Ba1 Cu3 Ga4 in P4/mmm, #123, V_Cu[0] (8-fold site), 32-atom cell, from the pure elements; PBE; defect formation energy: 0.74 eV
Cd3Hg2SeTe4 in I-4m2; r2SCAN; lattice constant a: 4.597 Å; lattice constant c: 32.21 Å; density: 6.479 g/cm³; mean distance to the nearest neighbour: 2.793 Å; mean distance from Hg to its 4 nearest neighbours: 2.839 Å
epsilon-Au3In (100), 9.4 Å film; PBEsol; work function: 4.92 eV
Al1 Ga1 In3 N8 Y3 in Cm, #8; LDA (remark: doubtful); hole mass (harmonic mean over directions): 0.946 m_e
Al1 Co1 N2 Ti4 (11-20) in P-6m2, #187, 5.9 Å film; PBEsol; surface energy: 2.33 J/m²
CdZnC4N4S4 in I-4, neutral N-on-S antisite, 28-atom cell, from the pure elements; PBEsol; defect formation energy: 1.97 eV
HfN in P63/mmc, under -3% of biaxial strain in the (0001) plane; r2SCAN; density of states within about 0.4 eV of the Fermi level: 0.259 states/eV per atom
Al2 As1 In1 P2 in P3m1, #156, Se_As, 1 in 9; PBEsol; lattice constant a: 4.014 Å; lattice constant c: 9.817 Å; mean distance from the doped site to its 4 nearest neighbours: 2.597 Å; change in volume per atom: 0.062 %
delta-TiH2 in Fm-3m; PBE; energy of formation: -0.51 eV per atom [measured: formation enthalpy = -144 kJ/mol (cubic, 298 K)]
NiMoP2 in P63/mmc; PBEsol; lattice constant a: 3.312 Å; lattice constant c: 11.05 Å; density: 6.855 g/cm³; mean distance to the nearest neighbour: 2.318 Å; shortest distance between two atoms: 2.274 Å
Ag2 Ge1 S3 (100) in Cmc2_1, #36, 11.7 Å film; PBEsol; ionization potential: 5.60 eV
Nb1 Se3 Te1 W1 in P3m1, #156, Nb_Te[0], 24-atom cell, from the pure elements; PBE+D3(BJ); defect formation energy: 1.86 eV